formula  space group  system  theory  remark  result
4H-carborundum  P6₃mc  complex of an interstitial O atom and C on the Si site (Oᵢ–C_Si), 4H host, C1-symmetric defect of net charge 0  DFT (r2SCAN)  -  O–C bond length at the defect 1.413 angstrom; minimum C-C bond distance at the defect site 1.557 angstrom; total spin magnetic moment 0 Bohr magnetons
SiMe3(NMe2) adsorbed on fluorinated bixbyite In2O3(111), with 3.4 bridging F per nm²  -  molecular adsorption, coverage 0.56 nm⁻²  r2SCAN+rVV10  not checked against measurements  E_slab+ads − E_slab − E_ads,free -1.38 eV